{"compound": "Zr₂TiNi₃PdAs₄", "space_group": "Pm, No. 6", "method": "r²SCAN", "minimum nickel–arsenic bond distance d_min [Å]": 2.33, "minimum palladium–arsenic bond distance d_min [Å]": 2.47, "minimum zirconium–arsenic bond distance d_min [Å]": 2.60, "minimum titanium–arsenic bond distance d_min [Å]": 2.66}
{"compound": "Ru₃AlGe₂", "space_group": "P4/mmm, No. 123", "method": "r²SCAN", "CIE 1976 lightness": 71, "CIE a*": -3, "CIELAB b*": -6, "C*": 7}
{"compound": "C6H4ClCu2N5", "space_group": "Cc", "method": "r2SCAN+rVV10", "electron DOS mass m_de [mₑ]": 5.3, "effective density of states in the conduction band at 300 K [cm^-3]": 3e+20, "spacing of the two lowest CBs [eV]": 0.01, "hole eff. mass [mₑ]": 15, "density-of-states mass m_d* for holes [mₑ]": 14, "N_V (300 K) [cm^-3]": 1.4e+21}
{"compound": "La₂Sc₂Si₂O", "space_group": "I4/mmm, No. 139", "method": "r²SCAN", "log-log slope of magnetic moment versus volume": 1.04, "bulk modulus −V(∂P/∂V) [GPa]": 81.0}